With r²SCAN, we obtain for AgHgF3 in R3c a volume of 14.6 Å³/atom.

Calculations on PrAu2Al in Pnma with r²SCAN yield a volume of 21.1 Å³/atom.

Calculations on Ag2BeSiS4 in I-4, #82 with r²SCAN yield a formation energy of -0.66 eV/atom.

With HSE, we obtain for ZnInAlS4 in I-4, #82 a calculated band gap of 3.29 eV.

Calculations on Fe2Ir3 in I4/mmm (double counting: fixed, kelvin: 600) with r2SCAN+DMFT at 600 K with a fixed double counting, paramagnetic yield a paramagnet's gap by DMFT of 0.0 eV and a largest instantaneous local moment along one axis by DMFT of 2.16 μB.

Calculations on InAsS in Pnma with r2SCAN+rVV10 yield a formation energy of -0.45 eV/atom.

With r²SCAN, we obtain for the LaNi4Ga(11-22) surface in P-6m2, #187 (non-spin-polarized) a surface energy of 1.64 J/m2.

Calculations on La2TiN3 in Cmcm, #63 with r²SCAN yield a shear modulus of 50 GPa and a Young's modulus of 134 GPa.

With vdW-DF3-opt2, we obtain for Ga2Se5 in C2, #5 a volume of 24.6 Å³/atom.

Calculations on Mg2InPN4 in Pmn21, #31 with r²SCAN yield a magnetic moment of 0.00 μB/atom.

With r2SCAN+U, we obtain for schafarzikite-type CoAs2O4 a magnetic moment of 0.00 μB/atom.

With r²SCAN, we obtain for Sr2Fe2Sn2N in C2/m, #12 a formation energy of -0.47 eV/atom.

With the RPA on formation and cohesion (on r2SCAN's orbitals), we obtain for Ba2O(OH)2 in R-3m, #166 a formation energy by the RPA of -2.14 eV per atom and a cohesive energy by the RPA of 4.37 eV per atom.

With r²SCAN, we obtain for Tm3Zr in P21/m (remark: 4f levels left out) a calculated band gap of 0.00 eV.

With r²SCAN, we obtain for Ca2Pt2Ge in C2/c, #15 a density of 8.57 g/cm³, an energy above competing phases of -23 meV/atom, a cohesive energy of 4.91 eV/atom and a states at Fermi level of 0.46 per eV per atom.

Calculations on Ge2SeS in Pmc21, #26 with r2SCAN+rVV10 yield a magnetic moment of 0.00 μB/atom.